Calculated properties

Task: estimate the r2SCAN result for Sc2Zr5O13 (R3, No. 146).
Answer: elastic stiffness C15 -24.0 GPa

Q: What does r2SCAN+rVV10 and r2SCAN give for HgCd2Se2S (Cmc2_1, No. 36)?
A: The elastic stiffness C44 is 12.0 GPa, the elastic stiffness C55 is 12.0 GPa and the elastic stiffness C66 is 12.8 GPa.

Task: estimate the r2SCAN+rVV10 and r2SCAN result for CdSnAsP (Cc, No. 9).
Answer: elastic stiffness C46 -0.1 GPa

Task: estimate the r2SCAN result for YCuZnAs2 (P3m1, No. 156).
Answer: elastic stiffness C11 169 GPa, elastic stiffness C12 48.9 GPa, elastic stiffness C13 46.7 GPa, elastic stiffness C33 160 GPa, elastic stiffness C44 15.9 GPa and elastic stiffness C14 4.6 GPa

Q: What does r2SCAN give for Ag3(SeO4)F (P-43m, No. 215)?
A: The elastic stiffness C11 is 75.8 GPa, the elastic stiffness C12 is 69.4 GPa and the elastic stiffness C44 is 7.8 GPa.

Task: estimate the r2SCAN+rVV10 and r2SCAN result for In4SiS4 (Cc, No. 9).
Answer: elastic stiffness C46 4.2 GPa

Task: estimate the r2SCAN+rVV10 and HSE06 result for CuMn2InSe4 (I-42m, No. 121).
Answer: elastic stiffness C11 72.8 GPa, elastic stiffness C12 51.4 GPa, elastic stiffness C13 52.3 GPa, elastic stiffness C33 75.1 GPa, elastic stiffness C44 24.8 GPa and elastic stiffness C66 25.4 GPa

Task: estimate the r2SCAN result for Li3SbS3 (Pna2_1, No. 33).
Answer: elastic stiffness C11 38.9 GPa, elastic stiffness C12 14.5 GPa, elastic stiffness C13 16.1 GPa, elastic stiffness C22 74.5 GPa, elastic stiffness C23 19.1 GPa and elastic stiffness C33 55.5 GPa

Task: estimate the r2SCAN+U and HSE06 result for MnHfSnO6 (P4_2nm, No. 102).
Answer: elastic stiffness C11 284 GPa, elastic stiffness C12 193 GPa, elastic stiffness C13 152 GPa, elastic stiffness C33 449 GPa, elastic stiffness C44 111 GPa and elastic stiffness C66 215 GPa

Q: What does r2SCAN+rVV10 and r2SCAN give for Cd2GeSiAs4 (I-4, No. 82)?
A: The elastic stiffness C16 is 0.4 GPa.

Q: What does r2SCAN give for Bi4Ti3O12 (Pc)?
A: The elastic stiffness C46 is 3.8 GPa.

Q: What does r2SCAN give for Sn3GeO5 (P2_1, No. 4)?
A: The elastic stiffness C44 is 25.8 GPa, the elastic stiffness C55 is 22.1 GPa, the elastic stiffness C66 is 35.7 GPa, the elastic stiffness C15 is 1.1 GPa, the elastic stiffness C25 is -2.3 GPa and the elastic stiffness C35 is -4.4 GPa.